Computed values

crystal; space group; method; remark; calculated electronic energy gap E_g in the G0W0 approximation [eV]
ordered Tl4Al2SiTe1.5Se5.5; P1; G₀W₀@r2SCAN; -; 2.44
HfCs12SiTe2F16; P-3m1; G₀W₀@r2SCAN; -; 4.87
Ba3LiTeF5; P4/nmm; G₀W₀@r2SCAN; -; 4.61
Ba8K4SbAs3O4; Pm; G₀W₀@r2SCAN; -; 1.65
AlScMg2O5; Cmcm; G₀W₀@r2SCAN; -; 6.94
Ba12SrO20; R-3; G₀W₀@r2SCAN; -; 5.84
Sr2CN2F2; P63/mmc; G₀W₀@r2SCAN; -; 6.43
Bi2SF4; R-3m; G₀W₀@r2SCAN; -; 3.63
Ge9Se16F4; P1; G₀W₀@r2SCAN; -; 2.98
ordered Ga2.5Al1.5F11; P1; G₀W₀@r2SCAN; -; 8.25
V2W2MoO14; Pmmn; G₀W₀@r2SCAN; -; 1.84
La8O8NS2F; P2/m; G₀W₀@r2SCAN; -; 3.56
double perovskite NdSr2SbO6; -; G₀W₀@r2SCAN; 4f levels left out; 6.21
Al4InTl3Na4K4F24; P-42m; G₀W₀@r2SCAN; -; 7.30
MgLiCs2AsSe; C2/m; G₀W₀@r2SCAN; -; 2.83
Cd3OHBrCl4; R-3m; G₀W₀@r2SCAN; -; 3.03